DFT results

Q: What does DFT (LDA) give for orthorhombic Ti2HfN [Cmmm, orthorhombic]?
A: The ΔE_f is -1.4 eV/atom.

Task: estimate the DFT-PBEsol result for trigonal Hf3ScC2S2 [P3m1, trigonal].
Answer: ΔE_f -1.4 eV/atom

Task: estimate the BEEF-vdW result for orthorhombic NbHfSi [Ima2, orthorhombic].
Answer: ΔE_f -0.7 eV/atom

Task: estimate the DFT-r2SCAN result for orthorhombic InPd2Ca2 [Immm, orthorhombic].
Answer: ΔE_f -0.8 eV/atom

Q: What does DFT-PBEsol give for tetragonal GaZr3Hf2 [P4/mmm, tetragonal]?
A: The ΔE_f is -0.2 eV/atom.

Q: What does r2SCAN+SOC give for rhombohedral Zn2AgLa [R-3m, rhombohedral]?
A: The ΔE_f is -0.3 eV/atom.

Task: estimate the DFT-PBEsol result for Ag2AlBTe3Se [P1].
Answer: ΔE_f -0.1 eV/atom

Q: What does DFT (LDA) give for 1:2 ordered perovskite Ta2CaBa3O9 (remark: doubtful: it includes the strain energy of another functional's geometry)?
A: The ΔE_f is -3.5 eV/atom.

Q: What does MACE-MPA-0 (machine-learned potential) give for orthorhombic ordered PbSe0.75Te0.25 [Imm2, orthorhombic] (remark: doubtful: it relaxed to a cell whose proportions differ from the given one's by over 8%)?
A: The ΔE_f is -0.4 eV/atom.

Task: estimate the PET-OMAD-S (machine-learned potential) result for monoclinic Hg4ZnMgS5Se [Cm, monoclinic].
Answer: ΔE_f -0.5 eV/atom

Q: What does DFT-PBEsol give for hexagonal Al3CoY3Si2 [P-62m, hexagonal]?
A: The ΔE_f is -0.8 eV/atom.

Task: estimate the optB86b-vdW result for HgZn3S2Te2 [R3m] (remark: doubtful: it includes the strain energy of another functional's geometry).
Answer: ΔE_f -0.5 eV/atom

Task: estimate the TPSS result for ZrTiGe [I4/mmm].
Answer: ΔE_f -0.8 eV/atom

Task: estimate the DFT-PBEsol result for orthorhombic Al6Pt3Nb2Ta [Cmmm, orthorhombic].
Answer: ΔE_f -0.6 eV/atom

Q: What does MS2 give for Sc2AlTl [Fm-3m]?
A: The ΔE_f is -0.4 eV/atom.

Task: estimate the DFT-r2SCAN result for monoclinic ordered Li2ZrSe1.5S1.5 [Cm, monoclinic].
Answer: ΔE_f -1.6 eV/atom

Task: estimate the rVV10 result for monoclinic ordered Mg1.5Zn0.5GeO3 [Pm, monoclinic].
Answer: ΔE_f -2.0 eV/atom

Task: estimate the rVV10 result for monoclinic NbTe3Se8 [C2/m, monoclinic].
Answer: ΔE_f -0.2 eV/atom

Task: estimate the DFT-r2SCAN result for orthorhombic Ba2F5 [Ibam, orthorhombic].
Answer: ΔE_f -3.5 eV/atom

Task: estimate the r2SCAN+SOC result for Sn5Ge4Si [I-4].
Answer: ΔE_f 0.1 eV/atom

Q: What does MS0 give for ZrSnTe [P4/nmm]?
A: The ΔE_f is -0.8 eV/atom.

Task: estimate the PET-OMAD-S (machine-learned potential) result for tetragonal AuSrSi3 [I4mm, tetragonal].
Answer: ΔE_f -0.4 eV/atom

Q: What does TPSS give for Y6Ge3Se2S [C2/m] (remark: doubtful: it includes the strain energy of another functional's geometry)?
A: The ΔE_f is -1.5 eV/atom.

Q: What does AM05 give for rhombohedral Ni3IrHf2 [R-3m, rhombohedral]?
A: The ΔE_f is -0.6 eV/atom.

Q: What does r2SCAN+D3(BJ) give for monoclinic Po3TeCl4 [Cm, monoclinic]?
A: The ΔE_f is -0.5 eV/atom.

Task: estimate the r2SCAN+D3(BJ)-ATM result for HfZrSn2O8 [Immm].
Answer: ΔE_f -2.8 eV/atom

Task: estimate the r2SCAN+D3(BJ)+SOC result for orthorhombic K3FrBr4 [Cmmm, orthorhombic].
Answer: ΔE_f -2.1 eV/atom

Task: estimate the DFT-HSE06 result for tetragonal Cd4CsP2As [P4/mmm, tetragonal].
Answer: ΔE_f -0.3 eV/atom

Q: What does RPA@r2SCAN give for trigonal Ga4N2PAs [P3m1, trigonal]?
A: The ΔE_f is -0.2 eV/atom.

Task: estimate the MACE-MPA-0 (machine-learned potential) result for hexagonal Cu2Ni [P-62m, hexagonal].
Answer: ΔE_f 0.1 eV/atom

Task: estimate the DFT-PBEsol result for monoclinic ordered Pt3Si0.5Ge1.5 [C2/m, monoclinic].
Answer: ΔE_f -0.5 eV/atom

Q: What does optB88-vdW give for Cu7Al [Fm-3m]?
A: The ΔE_f is -0.1 eV/atom.